Computed values

formula, symmetry, method, magnetic moment [μB/atom]
V7CrGa4N4, P63mc, DFT (r2SCAN), 0.0